First-principles data

formula; case; method; remark; Ru 3d5/2 core-level binding energy relative to E_F (calibrated against one experimental peak) [eV]; XPS chemical shift of Ru 3d5/2 from the substrate component [eV]
Ru(0001), with a full layer of H in fcc hollows; "surface Ru atom (bonded to 3 H and 9 Ru, and to Al of the adsorbate; 0.1 Å above the adsorbate-free surface's top heavy atom) beside intact adsorbed Al(NMe2)3, coverage 0.99 per nm²"; RPBE ΔSCF on r2SCAN+rVV10 geometries; "its lab check passed, but had no case like this; a bond of the surface opens"; 279.87; -0.13